compound & symmetry & system & functional & remark & result \\
\hline
Pt$_5$InAs & P4/mmm & p-type carriers & HSE06+SOC & - & thermoelectric power at 300 K and a carrier density of 1e+18 cm⁻³ -2 μV/K; thermoelectric power at 300 K and a carrier density of 1e+19 cm⁻³ -2 μV/K; thermoelectric power at 300 K and a carrier density of 1e+20 cm⁻³ -2 μV/K; thermoelectric power at 300 K and a carrier density of 1e+21 cm⁻³ 3 μV/K \\
Sr$_2$LaTa$_3$O$_{11}$ & Immm & p-type carriers & r2SCAN+SOC & - & thermoelectric power at 300 K and a carrier density of 1e+18 cm⁻³ 641 μV/K; thermoelectric power at 300 K and a carrier density of 1e+19 cm⁻³ 443 μV/K; thermoelectric power at 300 K and a carrier density of 1e+20 cm⁻³ 250 μV/K; thermoelectric power at 300 K and a carrier density of 1e+21 cm⁻³ 88 μV/K \\
AgInHfS$_4$ & Imma & - & r2SCAN+SOC & The undoped crystal's own electrons and holes change the coefficient by 10 μV/K or more up to 10¹⁸ per cm³ at 900 K, and the second set's often at heavier doping and lower temperature too. Those values hang on the gap, and on giving electrons and holes the same relaxation time. r2SCAN usually makes a gap too narrow. HSE06 gives these bands a gap of 1.55 eV & σ$_{aa}$/τ at zero doping and T = 600 K 0.00033 ×10¹⁸ per Ω m s; σ$_{aa}$/τ at zero doping and T = 900 K 0.016 ×10¹⁸ per Ω m s; undoped electrical conductivity over relaxation time along the b axis at 600 K 0.00034 ×10¹⁸ per Ω m s; undoped electrical conductivity over relaxation time along the b axis at 900 K 0.016 ×10¹⁸ per Ω m s; relaxation-time-normalized electrical conductivity of the undoped crystal parallel to the c axis at 600 K 0.00030 ×10¹⁸ per Ω m s; relaxation-time-normalized electrical conductivity of the undoped crystal parallel to the c axis at 900 K 0.015 ×10¹⁸ per Ω m s \\
BaAl$_2$GeS$_6$ & P1 & - & DFT (r2SCAN) & signs depend on the cell's orientation & electro-optic coefficient r$_{41}$ -0.75 pm/V; electro-optic coefficient r$_{31}$ -0.59 pm/V; electro-optic coefficient r$_{52}$ -0.55 pm/V; electro-optic coefficient r$_{53}$ -0.54 pm/V; electro-optic coefficient r$_{63}$ -0.53 pm/V; electro-optic coefficient r$_{13}$ -0.53 pm/V \\
BaGa$_2$SiSe$_6$ & P1 & at T = 600 K & r2SCAN+rVV10 & - & frequency at 50% cumulative lattice thermal conductivity 30 cm⁻¹; frequency at 90% cumulative lattice thermal conductivity 105 cm⁻¹ \\
1T-NiTe$_2$ & - & - & DFT (r2SCAN) & - & ω$_p$ (E ∥ a) 4.8 eV; Drude plasma energy ħω_p in the c direction 4.5 eV \\
Pd$_2$Zn & Pnma & - & DFT (r2SCAN) & - & dω_max/dP 3.4 cm-1/GPa; mode gamma of the highest-energy phonon 2.47; minimum mode Grüneisen parameter γ$_{min}$ (ω ≥ 50 cm-1) 1.5; B 165 GPa \\
TlCuZrSe$_3$ & Cmcm & - & DFT (r2SCAN) & - & upper limit of the phonon spectrum 245 cm⁻¹; frequency of the highest longitudinal optical (LO) mode at the Γ point 245 cm⁻¹; DOS-weighted average phonon frequency ω$_{av}$ 121 cm⁻¹; T$_D$ derived from the average phonon frequency 232 K; max. phononic bandgap width 0 cm⁻¹; E$_{ZPE}$ 22.5 meV/atom \\
MnGaGe & P4/nmm & - & DFT (r2SCAN) & - & vibrational free energy F$_{vib}$ at T = 50 K 28 meV/atom; vibrational free energy F$_{vib}$ at T = 100 K 24 meV/atom; vibrational free energy F$_{vib}$ at T = 200 K 4 meV/atom; vibrational free energy F$_{vib}$ at T = 298 K -27 meV/atom; vibrational free energy F$_{vib}$ at T = 600 K -166 meV/atom; vibrational free energy F$_{vib}$ at T = 1000 K -410 meV/atom \\
BaFe$_2$(P$_2$O$_7$)$_2$ & C2/c & at T = 300 K & r2SCAN+U & - & Λ$_{median}$ of heat-carrying phonons 5.2 nm; median velocity of the phonons responsible for heat conduction 2.3 km s⁻¹; median lifetime of heat-carrying phonons 2.4 ps \\
Al$_2$Se$_2$S & Imm2 & at T = 300 K & r2SCAN+rVV10 & - & Λ$_{median}$ of heat-carrying phonons 74 nm; median velocity of the phonons responsible for heat conduction 2.4 km s⁻¹; median lifetime of heat-carrying phonons 26 ps \\
Si2BAs & I-42d & - & r2SCAN+SOC & The undoped crystal's own electrons and holes change the coefficient by 10 μV/K or more up to 10¹⁸ per cm³ at 300 K, up to 10¹⁹ at 600 K and up to 10²⁰ at 900 K, and the second set's often at heavier doping and lower temperature too. Those values hang on the gap, and on giving electrons and holes the same relaxation time. r2SCAN usually makes a gap too narrow. HSE06 gives these bands a gap of 0.58 eV & intrinsic Seebeck coefficient at 300 K -71 μV/K; intrinsic Seebeck coefficient at 600 K -27 μV/K; intrinsic Seebeck coefficient at 900 K -2 μV/K \\
Ag$_2$GeTeO$_6$ & P-31c & at T = 600 K & DFT (r2SCAN) & - & third-order anharmonic force in classically sampled thermal configurations as a percent of the harmonic force 20; percentage share of four-phonon interactions in the scattering of heat-conducting phonons 18; percentage contribution of tunneling to thermal conductivity 35 \\
Sc$_2$WO$_6$ & P4$_2$/mnm & - & DFT (r2SCAN) & - & dω_max/dP 4.7 cm-1/GPa; mode gamma of the highest-energy phonon 1.09; minimum mode Grüneisen parameter γ$_{min}$ (ω ≥ 50 cm-1) -6.4; B 199 GPa \\
NbVO$_4$ & P2$_1$/c & - & r2SCAN+U & - & vibrational free energy F$_{vib}$ at T = 50 K 70 meV/atom; vibrational free energy F$_{vib}$ at T = 100 K 69 meV/atom; vibrational free energy F$_{vib}$ at T = 200 K 62 meV/atom; vibrational free energy F$_{vib}$ at T = 298 K 48 meV/atom; vibrational free energy F$_{vib}$ at T = 600 K -29 meV/atom; vibrational free energy F$_{vib}$ at T = 1000 K -187 meV/atom \\
ordered In$_{0.5}$Ga$_{0.5}$F$_3$ & R-3 & n-type carriers & HSE06+SOC & - & largest ratio of power factor to scattering time at 300 K 3.0 ×10¹⁰ W/(m K² s); largest ratio of power factor to scattering time at 600 K 8.3 ×10¹⁰ W/(m K² s); largest ratio of power factor to scattering time at 900 K 15 ×10¹⁰ W/(m K² s) \\